the reaction Ru(C2H5)Cp(CO)2* → Ru(cyclo[CCHCHCHCH])(C2H5)(CO)2* + H* on Ru(0001) precovered with 10.1 O per nm² (1.59 nm² surface supercell) was studied in harmonic transition-state theory on RPBE//rev-vdW-DF2 (remark: any barrier to entering the layer is left out; may be too fast, as any rise to the separated fragments isn't counted), where its log10 of the reaction probability per collision from the gas (300 °C, if the layer doesn't block it) equals -21.4.